{"compound": "Rh-on-Rh(111) thermal ALD (Rh(EtCp)(chd) → O2 → CH3OH)", "system": "doses: 10 Pa for 2 s then 100 Pa for 10 s then 100 Pa for 10 s, with 5 s purges, chd: 1,3-cyclohexadiene", "method": "a mean-field microkinetic model on rev-vdW-DF2 (worse than guessing on published processes)", "remark": "this model missed its lab check; the model has no sink for the precursor's carbon, so any that stays limits growth; rests on which adsorbates are assumed to crowd each other; the precursor may go on decomposing, so the real window may end far lower; the film may be impure", "T_low of the atomic layer deposition window, scanned from 50 to 400 °C [°C]": 150}
{"compound": "amorphous InGaZnO4 (cooled at 3 K/ps)", "system": "O atom (bonded to 1 In, 1 Ga and 1 Zn; 3.04 Å from the defect) at an O vacancy (charge 0; the missing O was bonded to 1 In, 1 Ga and 2 Zn; nearest metals Ga at 1.6 Å, Zn at 1.9 Å, Zn at 2.5 Å, In at 2.5 Å and Ga at 3.5 Å)", "method": "r²SCAN", "remark": "such values missed their lab check; a learned potential made the glass", "oxygen-17 quadrupolar coupling C_Q [MHz]": 5.68, "electric-field-gradient (EFG) asymmetry η": 0.34}
{"compound": "cubic gallium(III) arsenide", "system": "vanadium substitutional on gallium, net spin 2 μB at charge 0 and 3 μB at charge -1", "method": "r²SCAN", "remark": "one charge would lose its carrier to a band; such barriers missed their lab check, and real ones can be far lower", "height of the crossing point above the initial-state minimum in the configuration coordinate diagram, electron capture at q = 0 [eV]": 0.14, "nonradiative electron capture barrier in the Marcus approximation, charge state 0 before capture [eV]": 0.14, "Eb,p (classical, CC diagram, q = -1 before capture) [eV]": 1.56, "Marcus barrier for hole capture in charge state -1 [eV]": 1.62}
{"compound": "CoSi2", "space_group": "Fm-3m", "system": "free-standing 1.53 nm thick (111) film, 15 atomic layers, both faces Si-terminated and cut 0.77 Å above the next Co layer", "method": "RPBE on rescaled r²SCAN geometries", "remark": "this method missed its lab check on elements' work functions", "work function [eV]": 5.00}
{"compound": "unimolecular decomposition of the isolated AsH2(OH) cation to AsH2 + OH⁺", "method": "ωB97M-V//ωB97X-D3(BJ)", "remark": "not checked against measurements", "D(0 K) [eV]": 6.79}
{"compound": "CH3N(C)CH2CH2NCH3 adsorbed on Al/Ni-terminated NiAl(110)", "method": "RPBE//rev-vdW-DF2", "remark": "the same calculation in rev-vdW-DF2 missed its lab check", "energy of formation from CH4(g), NH3(g) and H2(g) [eV]": 8.13}
{"compound": "gas-phase reaction SiCl3(CH2CH2CH3) + Si(OH)2(OSiH3)2 → Si(OH)(OSiH3)2(OSiCl2(CH2CH2CH3)) + HCl", "system": "second reactant: a molecular model of a geminal silanol; surface modeled: silica", "method": "transition-state theory with Eckart tunneling on ωB97M-V//ωB97X-D3(BJ)", "remark": "not checked against measurements; part of the path wasn't followed, so the barrier may be higher", "log₁₀ of the rate coefficient in cm³ molecule⁻¹ s⁻¹ at 100 °C in the high-pressure limit": -25.1, "log₁₀ of the rate coefficient in cm³ molecule⁻¹ s⁻¹ at 200 °C in the high-pressure limit": -23.5, "log₁₀ of the rate coefficient in cm³ molecule⁻¹ s⁻¹ at 300 °C in the high-pressure limit": -22.5, "log₁₀ of the rate coefficient in cm³ molecule⁻¹ s⁻¹ at 400 °C in the high-pressure limit": -21.7}
{"compound": "gaseous Mo(CO)", "system": "name: carbonylmolybdenum", "method": "PBE0-D3(BJ)//ωB97X-D3(BJ)", "vertical ionization energy [eV]": 6.81, "AIE [eV]": 6.46}
{"compound": "α-cristobalite SiO2(101) with 4.9 single silanols per nm²", "system": "C atom (in C12H34N4Zr; bonded to 3 H and N; C-N 1.46 Å; one of 3 alike) of reacted Zr(NEtMe)4 (turned into C12H34N4Zr (with H2 from the slab, on O)), coverage 0.61 per nm²", "method": "PBEsol ΔSCF on r²SCAN+rVV10 geometries", "remark": "not checked against measurements; other products may be lower", "C 1s BE shift (ref. C bonded to 3 H and N in TEMAZ gas) [eV]": 0.32}
{"compound": "c-silicon", "system": "pair made of a substitutional gallium impurity and the fluorine interstitial, charge 0, atom: F with 1 Si at 1.66 Å and 1 Ga at 1.99 Å, part of the defect", "method": "HSE06 ΔSCF on r²SCAN geometries", "remark": "such values missed their lab check, which had only other elements; one k-point can split like atoms by about 0.3 eV", "F 1s core-level binding energy shift relative to interstitial F in charge state +1 [eV]": -1.53}
{"compound": "Al3Sc", "space_group": "Pm-3m", "system": "C trapped at a vacancy of Sc, C next to 4 Al and 1 Sc", "method": "r²SCAN+rVV10 on rescaled r²SCAN geometries", "remark": "not checked against measurements; a site further from the vacancy may bind it more", "Eb of interstitial C to the vacancy (no ZPE, Eb > 0 for attraction) [eV]": -0.14, "C–vacancy binding energy (relative to interstitial C, positive for attraction, with r2SCAN ZPE correction) [eV]": -0.14}
{"compound": "silicon-rich hydrogenated amorphous silicon nitride (SiN:H) with 13% H (modelled as Si52N56H16)", "system": "reaction Si-Si + H2O → Si-OH + H-Si of one molecule with one Si-Si bond, at one 2.34 Å bond picked as typical, with the attacked Si bonded to 3 N and 1 Si, and the leaving Si to 2 N and 2 Si at angles of 98°, 118° and 121° to the bond", "method": "r²SCAN+rVV10", "remark": "this method missed its lab check on reaction energies; the glass is a bond-switching model", "ΔrE relative to the infinitely separated molecule and glass, negative if exoergic [eV]": 0.17}
{"compound": "gas-phase dissociation GeCl2(PMe3)⁻ → GeCl2⁻ + PMe3", "method": "ωB97M-V//ωB97X-D3(BJ)", "remark": "not checked against measurements", "D(0 K) [eV]": 0.25}
{"compound": "W (110), bare", "system": "reaction Hf(NMe2)4 → C8H23HfN4* + H* (by C-H scission; Hf(NMe2)4 = tetrakis(dimethylamido)hafnium) at a full inhibitor layer of hexafluoroacetylacetone (enol) (bound by Hhfac → C5HO2F6* + ½ H2; 2.0 per nm²), 1.48 nm² cell, gas at 10 Pa", "method": "transition-state theory on rev-vdW-DF2//r²SCAN+rVV10", "remark": "not checked against measurements; the inhibitors move aside, over an unknown barrier; with estimated vibrations", "Ea(from adsorbed state, 250 °C) in the Arrhenius rate law [eV]": 0.33, "base-10 logarithm of the unimolecular rate constant from the adsorbed state in s⁻¹ at 250 °C": 5.3, "log10 of the reactive sticking coefficient at 250 °C": -6.8}
{"compound": "aqueous half-reaction [Ru(OH)4(H2O)2] + H⁺ + e⁻ ⇌ [Ru(OH)3(H2O)3]", "method": "LC-ωPBE-D3(BJ)/SMD//B3LYP-D4 with no outer waters", "remark": "the same calculation in ωB97M-V/SMD missed its lab check; the method's mean absolute error on like measurements is 0.44 V", "E° vs SHE [V]": 0.67}
{"compound": "amorphous 3:1:1 indium-gallium-zinc oxide", "system": "In atom (bonded to 6 O; 3.00 Å from the defect) at interstitial H (charge -1; as a hydroxyl; nearest metals Ga at 2.5 Å, In at 2.7 Å, In at 3.0 Å, In at 3.0 Å and In at 3.3 Å)", "method": "r²SCAN", "remark": "such values missed their lab check, which had only other elements; a learned potential made the glass; it may ionize in a larger cell; metals trap two of the electrons, and in HSE06 such forms are almost never as stable as charge +1; includes a lasting rearrangement of the glass; the sign means little, as η is near 1", "quadrupole coupling constant C_Q of ¹¹⁵In [MHz]": 185, "electric-field-gradient (EFG) asymmetry η": 0.95}